First-principles data

[PBEsol on rescaled r2SCAN geometries] tantalum nitride (Fm-3m), free-standing [100] nanowire (d = 0.74 nm), 18 atoms/cell, cell formula Ta9N9, 300 K, I ∥ wire axis (remark: not checked against measurements): Sharvin conductance = 5.99 G₀, ballistic conductance per unit cross-sectional area = 1.08 ×10¹⁵ S/m², ballistic conductance per area normalized to the bulk value = 0.719, conductivity relative to bulk at the same constant relaxation time = 0.564